First-principles data

At the r2SCAN+rVV10 level, an Ir(100) contact to monolayer GaS (remark: the sheet didn't stay whole) shows a work per unit area to rigidly separate the interface of 1.97 J/m^2, an interlayer distance of 2.17 angstrom, a contact work function of 5.75 eV and a ΔE_vac on adding the sheet of -1.14 eV.
According to r2SCAN+rVV10 with HSE06 band edges, Cmcm InPO4(010) on P-3m1 BaMg2P2(10-11) has a valence-band edge of InPO4 above that of BaMg2P2 of -3.25 eV and a conduction-band edge of InPO4 above that of BaMg2P2 of -0.477 eV.
At the r2SCAN+rVV10 with HSE06 band edges level, fcc Au(111) deposited on orthorhombic GeS(100) (remark: this method failed a lab check: a barrier's change between two metals on one substrate) shows an n-SBH of 1.05 eV and a p-SBH of 0.638 eV.
According to r2SCAN+rVV10, a NiAl(110) coating on ZrO2-ended BaZrO3(001) (remark: this method failed a lab check: a work of adhesion's change between two substrates) has a work of separation (WoS) of 1.30 J/m^2, a work of adhesion (lesser of the work of separation and twice the metal surface energy) of 1.30 J/m^2 and a θc of 110 degrees.
According to r2SCAN+rVV10 with HSE06 band edges, cubic Gd2O3(110) on tetragonal Ga2AsP(112) [zincblende (110)] (remark: 4f levels left out) has a valence-band edge of Gd2O3 above that of Ga2AsP of -3.15 eV and a conduction-band edge of Gd2O3 above that of Ga2AsP of 0.486 eV.
According to r2SCAN+rVV10 with HSE06 band edges, Pm-3m PrMg(110) on Amm2 KNbO3(010) (remark: this method failed a lab check: a barrier's change between two metals on one substrate; 4f levels left out) has an n-SBH of -0.211 eV and a p-SBH of 3.50 eV.
According to HSE06 + spin-orbit coupling, the interface of Al0.9375Ga0.0625As0.8125P0.1875 with GaAs (substrate: GaAs(001)) has a conduction-band edge of GaAs above that of Al0.9375Ga0.0625As0.8125P0.1875 of -0.0315 eV, a valence-band edge of Al0.9375Ga0.0625As0.8125P0.1875 above that of GaAs of -0.621 eV, a calculated bandgap of Al0.9375Ga0.0625As0.8125P0.1875 of 1.96 eV and a calculated bandgap of GaAs of 1.30 eV.
At the r2SCAN+rVV10 level, Cmcm ScGe2(010) on P63/mmc Zr2InN(0001) shows a work of interfacial separation of 4.42 J/m^2, a minimum distance across the interface d_min of 2.67 angstrom and a contact potential difference Φ(ScGe2) − Φ(Zr2InN) of 0.532 eV.
At the r2SCAN+rVV10 level, a cubic Sr3SnO(100)/cubic CsF(100) junction, fit 2 shows a minimum distance across the interface d_min of 2.38 angstrom and a dipole potential step across the interface of 2.12 eV.
At the DFT (r2SCAN) level, tetragonal BaTi2Nb2O6 in P4/mmm shows a formation energy from the elements of -2.89 eV/atom.
According to HSE06 + spin-orbit coupling, the interface of InAs with Al0.6875Ga0.3125As0.25Sb0.75 (substrate: InAs(001)) has a conduction-band edge of Al0.6875Ga0.3125As0.25Sb0.75 above that of InAs of 1.28 eV, a valence-band edge of InAs above that of Al0.6875Ga0.3125As0.25Sb0.75 of -0.257 eV, a calculated bandgap of InAs of 0.300 eV and a calculated bandgap of Al0.6875Ga0.3125As0.25Sb0.75 of 1.32 eV.
At the r2SCAN+rVV10 level, a cubic BaO(100)/monoclinic ZrS3(001) junction shows a work of interfacial separation of 0.388 J/m^2, a minimum distance across the interface d_min of 3.43 angstrom and a dipole potential step across the interface of -1.38 eV.